Calculated properties

compound; space group; case; functional; result
Au-Al compound Au2Al; Cmc21; -; r2SCAN; "lattice parameter along the a axis 3.376 Å; cell parameter along the b axis 8.893 Å; unit-cell edge length c 6.885 Å"
stannite Cu2HgSiTe4; I-42m; Ag_Cu, 1 in 8; r2SCAN; "lattice parameter along the a axis 6.185 Å; unit-cell edge length c 11.89 Å; avg. dopant–NN distance (4 neighbors) 2.740 Å; ΔV/V (per-atom volumes) 1.507 %"